Computed values

crystal; system; theory; remark; result
conversion of Ir(acac)3 adsorbed on Ir(111) to surface-bound Ir(CH3C(O)CC(CH3)O)(acac)2 plus one hydrogen adatom; acac: acetylacetonate; RPBE//rev-vdW-DF2; this method puts whole depositions too far uphill; reaction energy (each species adsorbed separately) 0.07 eV
clean Si(001)-(2×1) surface; "reaction SnCl2(g) → SnCl2* (addition to dangling bonds; the Sn atom bridges the two sites) at the two atoms of one dimer (bare Si and bare Si), 2.36 nm² cell"; HSE06-D3(BJ)//r²SCAN+rVV10; "not checked against measurements; other bonds change too"; reaction energy (from the separated reactants to the product) -2.30 eV
CH(a) + O(a) → OH(a) + C(a) step at the platinum (111) surface; -; r²SCAN+rVV10//rev-vdW-DF2; not checked against measurements; reaction energy (each species adsorbed separately) 0.44 eV
CoCl* + H* → Co* + HCl* on Co/Si-terminated CoSi(100); -; rev-vdW-DF2; this method puts whole depositions too far uphill; reaction energy (each species adsorbed separately) 1.71 eV
CH3CCHC(ads) → CH2CCHC(ads) + H(ads) on NiSi(010) (Ni/Si termination, b < a < c); -; RPBE//rev-vdW-DF2; not checked against measurements; reaction energy (each species adsorbed separately) 0.37 eV
NH2/NH-terminated amorphous Si3N4 (4.3 NH2/nm², 4.3 NH/nm²); reaction NH2* + triazole → C2H2N3* + NH3 (triazole = 1,2,4-triazole), 1.16 nm² cell; ωB97M-V//r²SCAN+rVV10; "not checked against measurements; its edge-sharing tetrahedra may be unusually reactive; one patch of a glass that a learned potential made; the slab has a lower form"; "reaction energy (from the separated reactants to the adsorbed products) -0.81 eV; reaction energy (from the separated reactants to the separated products) -0.33 eV; desorption energy of the gaseous product 0.48 eV"
Nb(110) with 0.8 Cl per nm² on its terrace; etch step *NbCl4 + *Cl → NbCl5(g) (the Nb is an adatom, and takes Cl from the terrace), 1.23 nm² cell; r²SCAN+rVV10; not checked against measurements; reaction energy (to the separated products) 7.67 eV
reaction TiCpNCl2* → TiCpCl2* + N* on N/Ti-terminated TiN(100); -; RPBE//rev-vdW-DF2; this method puts whole depositions too far uphill; reaction energy (each species adsorbed separately) 2.24 eV
bare W(110); "reaction [S]* + Hf(OtBu)4 → OtBu* + [S]Hf(OtBu)3* (Hf(OtBu)4 = tetrakis(tert-butoxo)hafnium) at a full inhibitor layer of butanethiol (bound by BuSH → C4H9* + S* + ½ H2; 2.7 per nm²), less one molecule per cell,, 1.48 nm² cell"; r²SCAN+rVV10; not checked against measurements; reaction energy (from the separated reactants to the adsorbed products) -0.49 eV
the reaction Ru(Me-amd)2(CO)* → Ru(Me-amd)(CO)* + Me-amd* on Ru(0001); Me-amd: N,N'-dimethylacetamidinate; r²SCAN+rVV10//rev-vdW-DF2; this method puts whole depositions too far uphill; reaction energy (each species adsorbed separately) -0.35 eV
dissociation of adsorbed SiH2Cl into SiH2* and Cl* on Si-terminated Mo5Si3(110); -; r²SCAN+rVV10//rev-vdW-DF2; not checked against measurements; reaction energy (each species adsorbed separately) -0.10 eV
amorphous phase of Ta3N5; reaction Ta-N + H2O → Ta-OH + H-N of one molecule with one Ta-N bond, at one 1.91 Å bond picked as typical, with the attacked Ta bonded to 4 N, and the leaving N to 3 Ta at angles of 109° and 133° to the bond; r²SCAN+rVV10; "this method missed its lab check on reaction energies; a learned potential made the glass; other bonds change too; the search is unsure in glasses with a metal; the molecule splits at another bond first; the attacked bond doesn't fully break"; reaction energy (from the free gas and the empty glass, negative if favourable) -1.42 eV
H-terminated Si(001)-(2×1) except at the reaction site; "reaction Si2H5* + H* → SiH2* + SiH4(g) (elimination from an adsorbed fragment; the group's SiH3 leaves with the other site's H, and its Si atom bonds to that site) at the two atoms of one dimer (Ge-Si2H5 and Ge-H), 2.36 nm² cell"; rev-vdW-DF2//r²SCAN+rVV10; not checked against measurements; "reaction energy (to the separated products) 1.10 eV; reaction energy (to the adsorbed products, before desorption) 0.87 eV; desorption energy of the gaseous product 0.22 eV"
amorphous SiOCN with 11% H (modelled as Si40O40N18C10H14); reaction Si-O + NH3 → Si-NH2 + H-O of one molecule with one Si-O bond, at one 1.62 Å bond picked as typical, with the attacked Si bonded to 3 O and 1 N, and the leaving O to 2 Si at an angle of 120° to the bond; PBE0-D3(BJ) on r²SCAN+rVV10 geometries; "the same calculation in r2SCAN+rVV10 missed its lab check on reaction energies; the glass is a bond-switching model; the attacked bond doesn't fully break"; reaction energy (from the free gas and the empty glass, negative if favourable) 1.46 eV
elementary step Mo(CO)4* + * → Mo(CO)3* + CO* on Mo(321); -; RPBE//rev-vdW-DF2; this method puts whole depositions too far uphill; reaction energy (each species adsorbed separately) -0.28 eV
fragmentation of adsorbed RuH2(PF3)3 into RuH2(PF3)2 and PF3 adspecies on Al-terminated RuAl(100); -; optB88-vdW//rev-vdW-DF2; "this method puts whole depositions too far uphill; an adsorbate has partly split"; reaction energy (each species adsorbed separately) -2.57 eV
amorphous HfO2 with 6.7 OH per 100 Å² of surface; "reaction O-H* + HfCp2Cl2 → O-Hf(C5H5)Cl2* + CpH (HfCp2Cl2 = dichlorobis(cyclopentadienyl)hafnium) at a full inhibitor layer of bis(dimethylamino)dimethylsilane (bound by SiMe2(NMe2)2 + H* → SiC4H12N* + C2H7N; 1.7 per nm²), less one molecule per cell,, 1.19 nm² cell"; r²SCAN+rVV10; "not checked against measurements; one patch of a glass that a learned potential made"; "reaction energy (from the separated reactants to the adsorbed products) -1.25 eV; reaction energy (from the separated reactants to the separated products) -0.58 eV"
dissociation of Al(N(CH3)2)3F* into Al(N(CH3)2)2F* and N(CH3)2* on Al/Ir-terminated IrAl(110); -; RPBE//rev-vdW-DF2; this method puts whole depositions too far uphill; reaction energy (each species adsorbed separately) -0.87 eV
the reaction SiCH3* + H* → CH4* + Si* on Si-terminated tetragonal MoSi2(112); -; rev-vdW-DF2; "not checked against measurements; the surface itself rearranges"; reaction energy (each species adsorbed separately) 0.36 eV
N(CH3)2* → CH3NCH2* + H* on Ru/Si-terminated RuSi(110) with the CsCl structure; -; RPBE//rev-vdW-DF2; not checked against measurements; reaction energy (each species adsorbed separately) 0.30 eV
the reaction CH3NHCH* → CH3NHC* + H* on Si-terminated CoSi2(111); -; optB88-vdW//rev-vdW-DF2; not checked against measurements; reaction energy (each species adsorbed separately) 0.10 eV
the reaction Al(CH3)2ClF* → Al(CH3)2Cl* + F* on Al-terminated γ-TiAl(110); -; optB88-vdW//rev-vdW-DF2; this method puts whole depositions too far uphill; reaction energy (each species adsorbed separately) 0.52 eV
reaction Ti(CH2)(CH3)Cp2* → Ti(CH3)Cp2* + CH2* on Si-terminated C54-TiSi2(111); -; rev-vdW-DF2; this method puts whole depositions too far uphill; reaction energy (each species adsorbed separately) 0.03 eV
reaction SiHCH3* → SiCH3* + H* on Si-terminated ZrSi2(021) (axes c < a < b); -; r²SCAN+rVV10//rev-vdW-DF2; not checked against measurements; reaction energy (each species adsorbed separately) -0.46 eV
amorphous SiO2 with 4.1 OH per nm²; reaction AlMe2(OiPr) → AlC4H10O* + CH3* (AlMe2(OiPr) = isopropoxodimethylaluminium), 1.45 nm² cell; rev-vdW-DF2//r²SCAN+rVV10; "not checked against measurements; one patch of a glass that a learned potential made; the slab has a lower form"; reaction energy (from the separated reactants to the adsorbed products) -2.00 eV
OBO* → BO* + O* on Rh(111); -; RPBE//rev-vdW-DF2; not checked against measurements; reaction energy (each species adsorbed separately) 0.46 eV
elementary step CH3CH* + * → CH3* + CH* on Co(0001); -; RPBE//rev-vdW-DF2; not checked against measurements; reaction energy (each species adsorbed separately) 0.09 eV
*RhF5 → *RhF4 + *F on the Al/Rh-terminated RhAl(110) facet; -; rev-vdW-DF2; this method puts whole depositions too far uphill; reaction energy (each species adsorbed separately) -1.76 eV
amorphous Al2O3 with 7.2 OH per nm², carrying the product of Mo(cht)(CO)3 → Mo(cht)(CO)2* + CO; reaction Mo(cht)(CO)2* + H2 → MoH(CO)2(cht·H)*, 1.11 nm² cell; r²SCAN+rVV10; "not checked against measurements; one patch of a glass that a learned potential made; the slab has a lower form"; reaction energy (from the separated reactants to the adsorbed products) 0.62 eV
the reaction CH2CH* → CH2C* + H* on Si-terminated Mo3Si(110); -; optB88-vdW//rev-vdW-DF2; not checked against measurements; reaction energy (each species adsorbed separately) 0.35 eV
loss of one H atom from adsorbed CH3C to the surface, forming CH2C* and H*, on Al-terminated CuAl2(001) (θ phase); -; rev-vdW-DF2; not checked against measurements; reaction energy (each species adsorbed separately) 0.71 eV
reaction SiCl2N(CH3)2(a) → SiClN(CH3)2(a) + Cl(a) on IrSi(011), Si termination, b < a < c axis convention; -; rev-vdW-DF2; not checked against measurements; reaction energy (each species adsorbed separately) -0.51 eV